With PBEsol, we obtain for Ti on the Al site at the coincidence interface between RuAl(110) and Ta-terminated TaN(0001) in the WC structure (interfacial solute density of one atom per 1.51 nm², 6:10 surface cells in coincidence at 24.7°, TaN side strained by 1.6% and -0.5%) (remark: not checked against measurements; an idealized interface, with no sites tried inside the TaN) a segregation energy from a substitutional site in bulk RuAl (negative if bound) (most stable site) of 0.01 eV.